First-principles data

Au4MnCu in P2/m by HSE06 -> net spin moment 0.77 μ_B/atom
Sc2NbVSi2 in P-4m2 by r2SCAN (remark: doubtful) -> net spin moment 0.20 μ_B/atom
MgSc2HfN4 in P2/m, +2% strain applied along the [100] axis by PBEsol (remark: without LO-TO splitting) -> highest Γ-point phonon frequency 661 cm⁻¹
Cs2HgClBr3 in Immm, -0.5% biaxial strain in the (100) plane by r2SCAN -> lowest zone-center optical phonon frequency (negative if imaginary) 31.66 cm⁻¹, ⟨ε∞⟩ 3.375, zero-frequency electronic refractive index (directional average) 1.837
ScGe in Pnma by r²SCAN+SOC -> density of states within about 0.2 eV of the Fermi energy 0.425 states/eV per atom
HfZrPtSe6 in P3m1, under biaxial strain of -1% in the (0001) plane by rVV10 (remark: without LO-TO splitting) -> highest Γ-point phonon frequency 252 cm⁻¹
MnS2 in Pa-3 by r²SCAN+rVV10 -> density of states within about 0.4 eV of the Fermi energy 0.288 states/eV per atom, spin polarization ratio near the Fermi energy -98.08 %, largest local spin magnetic moment μ_spin 1.134 μB [expt.: MnS2 (pyrite, Pa-3): ordered moment 5 μB (for Mn)]
PtCdF6 in R-3 by PBEsol -> calculated electronic band gap 2.15 eV
SrLaGa4 in I-4m2 by PBEsol (remark: without LO-TO splitting) -> highest Γ-point phonon frequency 227 cm⁻¹
SrCa2Sb2 in P-3m1 by LDA -> calculated min. direct gap 1.815 eV
ScCuO2 in C2/m by HSE06 -> calculated electronic band gap 3.67 eV [expt.: ScCuO2 (phase not stated): optical gap 3.3 eV]
SrCu2Ag3 in R3m by HSE06 -> calculated electronic band gap 0.00 eV
SnSi4O9 in C2 by GW (G0W0@PBEsol) -> calculated electronic band gap 5.29 eV
Ru2Pt3Ag in P4/mmm by HSE06 -> lowest zone-center optical phonon frequency (negative if imaginary) 60.67 cm⁻¹
Sr6Te5Se in C2/m by HSE06 -> calculated electronic band gap 2.52 eV
Ta4ZrNb in P2/m by PET-OMAD-S (machine-learned potential) -> highest Γ-point phonon frequency of the simulation cell 173.3 cm⁻¹, enthalpy of mixing ΔH_mix from the I4/mmm end members Ta2Nb and Ta2Zr 21.04 meV per atom